DFT results

formula, symmetry, functional, remark, calculated band gap Eg [eV]
K₂BaFeO₄, "I4̄, #82", HSE06, -, 3.08
C₁₅H₁₀BrNO₂, "Cc, #9", HSE06, -, 3.82
Tl₂Hg₂Se₂S, "P1̄, #2", r2SCAN+rVV10, -, 0.80
CuAuSn₂Se₄, "Fmm2, #42", r2SCAN+rVV10, -, 0.00
Sr₂AgO₃, "Immm, #71", r2SCAN, -, 0.00
Rb2Yb2SbAs, P4mm, HSE06, -, 1.55
V₆WCr, "Cmmm, #65", r2SCAN, -, 0.00
NaAg₃VSe₄, "P4̄3m, #215", HSE06, -, 0.00
URh₆Si₄, "P6̄m2, #187", r2SCAN, -, 0.00
CdGaAlS4, I-4, HSE06, -, 3.70
KSmSiSe₄, "P2₁, #4", r2SCAN+rVV10, 4f levels left out, 2.50
strontium peroxide, "P4₂/mnm, #136", HSE06, -, 5.26